First-principles data

DFT (PBEsol) gives CdCaSrAsP (#36) a volume of 25 Å³/atom.

HSE06 hybrid DFT predicts that Al3GaInP5 (#44) has a volume of 21 Å³/atom.

r2SCAN meta-GGA predicts that NbInF6 (#225) has a volume of 25 Å³/atom.

PET-MAD-S 1.6 (machine-learned potential) predicts that ScLuSe2 (#166) has a volume of 21 Å³/atom.

HSE06 hybrid DFT predicts that ZnCuAgGeTe4 (#82) has a volume of 29 Å³/atom.

r2SCAN meta-GGA gives Li6PN (#187) (SL with (m, n) = (1, 1)) a volume of 12 Å³/atom.

HSE06 hybrid DFT predicts that SrBaNa2As2 (#115) has a volume of 33 Å³/atom.

DFT (PBEsol) gives ordered Al0.5Ga0.5Pt (#139) a volume of 15 Å³/atom.